Calculated properties

According to r²SCAN+rVV10 with HSE06 band edges, the P2_1/m HfS3(001)/Fd-3m Bi2Sn2O7(110) interface has a barrier height for electrons going from the substrate to the film of -1.52 eV.
At the r²SCAN+SOC level, Ba2PdF6 in Cmce, no. 64 (remark: The holes are so heavy that they may hop rather than move in bands, which the calculation assumes) shows a relaxation-time-normalized electrical conductivity of the undoped crystal at 900 K of 5.7e-06 ×10¹⁸ per Ω m s.
At the r2SCAN level, Ba8RhAgAu2 in P2/m shows an EFG tensor eigenvalue Vzz for Au of 6.32 ×10²¹ V/m² and an Au quadrupolar asymmetry parameter ηQ of 0.31.
According to HSE06, the Fm-3m ScN(100)/F-43m SiC(110) interface (remark: this method missed its lab check) has a barrier height for holes going from the film to the substrate of -0.06 eV.
According to r2SCAN, Ni8Al in I4/mmm has a hyperbolic bandwidth of 0.00 eV.
At the r²SCAN+rVV10 level, melt-quenched amorphous Sb26Te74 (remark: a learned potential made the glass; this method failed its lab check; its conductivities tend to be low) shows a thermal conductivity (Allen-Feldman, 100 K) of 0.151 W/(m K), a thermal conductivity (Allen-Feldman, 150 K) of 0.157 W/(m K), a thermal conductivity (Allen-Feldman, 200 K) of 0.159 W/(m K), a thermal conductivity (Allen-Feldman, 250 K) of 0.160 W/(m K), a thermal conductivity (Allen-Feldman, 400 K) of 0.162 W/(m K) and a thermal conductivity (Allen-Feldman, 500 K) of 0.162 W/(m K).
According to DD-RSH-CAM, a Ti self-interstitial in In2TiO5 in Pnma, no. 62 (remark: further charges may be stable) has a (3+/4+) transition level below the conduction band of 0.74 eV.
At the DD-RSH-CAM level, O on N's site in Ti3O3N2 in Cm (site 2a at 0.82 0 0.06) (remark: further charges may be stable) shows a (0/+) donor level below the conduction band of 0.52 eV.
According to r²SCAN with HSE06 band edges, W on Nb's site in NbSbO4 in Pna21 (in the growth that favours it most) (remark: further charges may be stable) has a formation energy with the Fermi level at midgap of -0.55 eV.
According to r2SCAN, SrCaAu4 in P6/mmm has an EFG tensor eigenvalue Vzz for Au of 24.3 ×10²¹ V/m², an Au quadrupolar asymmetry parameter ηQ of 0.00, an Au quadrupolar coupling constant CQ (absolute value) of 322 MHz and a maximum gold nuclear quadrupole resonance (NQR) frequency of 161 MHz.
According to r²SCAN+SOC, ZrFeGa in Imma has an anisotropy constant K of 0.085 MJ/m³, a magnetic anisotropy energy (MAE) of 0.025 meV per magnetic atom, a μ₀H_K of 0.61 T, a hardness parameter κ of 0.93 and a theoretical maximum energy product of 25 kJ/m³.
According to r2SCAN, Sc2TiCu in P4/mmm, no. 123 has a universal anisotropy index A^U of 1.5.
At the r2SCAN level, SrNiN in P4/mmm, no. 123 shows a Ni 3d orbital occupancy per atom of 8.6, an occupied Ni 3d band center relative to the Fermi level of -2.17 eV, a N 2p orbital occupancy per atom of 4.5 and an occupied N 2p band center relative to the Fermi level of -3.86 eV.
According to r2SCAN, Rb3Ag2FeCl9 in P-3m1 has a TC of 182 K, a TMF of 201 K, a Curie–Weiss temperature of 201 K and an energy width of the spin-wave spectrum of 35 meV.
According to r2SCAN, GdBi2O4I in P4/mmm, no. 123 has a Néel temperature TN of 0.29 K.
According to r²SCAN+SOC, MnRuPtZn in F-43m, no. 216 has a Mn orbital magnetic moment (spin quantization axis along [1 −1 1]) of 0.034 Bohr magnetons, a Ru orbital magnetic moment (spin quantization axis along [1 −1 1]) of -0.048 Bohr magnetons, a Pt orbital magnetic moment (spin quantization axis along [1 −1 1]) of 0.017 Bohr magnetons, a Mn orbital magnetic moment (spin quantization axis along [110]) of 0.037 Bohr magnetons and a Pt orbital magnetic moment (spin quantization axis along [110]) of 0.020 Bohr magnetons.
According to r²SCAN+rVV10 with HSE06 band edges, the I-43d Bi4Ge3O12(100)/Fm-3m LiCl(100) interface (remark: this method missed its lab check) has a barrier height for electrons going from the substrate to the film of -3.36 eV.
According to HSE06+SOC, β-K2Te2 has a σc/τ (undoped, 900 K) of 0.0037 ×10¹⁸ per Ω m s.
According to r²SCAN with HSE06 band edges, Ho on Cu's site in CuNbO3 in P21/c (in the growth that favours it most) (remark: further charges may be stable) has a formation energy with the Fermi level at midgap of 1.20 eV.
According to r2SCAN, Ca3MnN3 in Cmcm, no. 63 has a minimum magnon velocity v_min of 6.3 km/s.
At the r²SCAN+rVV10 level, Cu2HgSnTe2S2 in Fmm2 shows an EFG tensor eigenvalue Vzz for Hg of -5.31 ×10²¹ V/m² and a Hg quadrupolar asymmetry parameter ηQ of 0.09.
According to r²SCAN with HSE06 band edges, a Mn dopant on an In site in InPS4 in I-4, no. 82 (in the growth environment that most promotes this defect) has a ΔEf(q = +2) with the Fermi energy at the VBM of 0.77 eV, a ΔEf(q = +1) with the Fermi energy at the VBM of 0.48 eV and a ΔEf(q = 0) with the Fermi energy at the VBM of 0.80 eV.
At the DD-RSH-CAM level, a B interstitial defect in 3C-SiC in F-43m, no. 216 (remark: further charges may be stable) shows a zero-phonon line (ZPL) for hole capture at q = +2 of 1.55 eV, a relaxation energy for hole capture in charge state +2 of 0.77 eV and a photoluminescence peak energy for radiative recombination of a valence-band hole with the defect in charge state +2 of 0.78 eV.
According to r2SCAN, Zr6FeGe2 in P-62m, no. 189 has a TC of 148 K, a TMF of 287 K, a Curie–Weiss temperature of 287 K and an energy width of the spin-wave spectrum of 112 meV.
At the r2SCAN level, K2Al2Sb2O7 in P-3m1, no. 164 (at a temperature of 300 K) shows a κL along a of 3.0 W/(m K), a lattice thermal conductivity along the b axis of 3.0 W/(m K) and a lattice thermal conductivity along the c axis of 1.3 W/(m K).
At the GW (G₀W₀@r²SCAN) level, Cu2BeGeS4 in I-42m, no. 121 shows a computed minimum direct band gap of 1.70 eV, a computed energy gap including spin-orbit interaction of 1.64 eV and a computed spin-orbit-corrected direct band-gap energy of 1.68 eV.
At the r²SCAN+SOC level, hexagonal Fe7C3 shows a C orbital magnetic moment (spin quantization axis along c) of -0.002 Bohr magnetons and a C orbital magnetic moment (spin quantization axis along a) of -0.002 Bohr magnetons.
According to r2SCAN, Li3Pt2Si in I4_1/amd, no. 141 has an EFG tensor eigenvalue Vzz for Pt of 24.9 ×10²¹ V/m² and a Pt quadrupolar asymmetry parameter ηQ of 0.37.
According to r²SCAN+SOC, PdGeS3 in C2/m, no. 12 (remark: The undoped crystal's own electrons and holes change the coefficient by 10 μV/K or more up to 10¹⁸ per cm³ at 900 K, and the second set's often at heavier doping and lower temperature too. Those values hang on the gap, and on giving electrons and holes the same relaxation time. r2SCAN usually makes a gap too narrow. HSE06 gives these bands a gap of 2.22 eV) has a ni at 600 K of 3.3e+14 per cm³.
At the r2SCAN level, NiPtZn in C2/m, no. 12 shows an EFG tensor eigenvalue Vzz for Pt of 12.4 ×10²¹ V/m² and a Pt quadrupolar asymmetry parameter ηQ of 0.10.
At the r2SCAN level, the 193Ir Mössbauer spectrum of BaIr2AsP in I4mm, no. 107 shows an electric quadrupole splitting at the iridium nucleus of -0.94 mm/s, an EFG tensor eigenvalue Vzz for Ir of -5.74 ×10²¹ V/m² and an Ir quadrupolar asymmetry parameter ηQ of 0.61.
At the r²SCAN+SOC level, Y3Co7Ga2 in R-3m, no. 166 shows an anisotropy constant K of -0.29 MJ/m³ and a magnetic anisotropy energy (MAE) of -0.046 meV per magnetic atom.